Calculated properties

epsilon-FeSi in P213, (001) surface, 11.2 Å film | MS2 (remark: doubtful) | work function 4.54 eV
ordered Hg$_{0.5}$Mg$_{0.5}$S (1 1 0) in No. 123, 10.7 Å film | DFT-PBE | work function 4.87 eV
Ti$_{4}$VCN$_{4}$ (0 0 1) in No. 71, 22.3 Å film | DFT-r2SCAN | work function 3.24 eV
TiPdSi2 in P21/m, (010) surface, 7.0 Å film | DFT (LDA) | work function 4.55 eV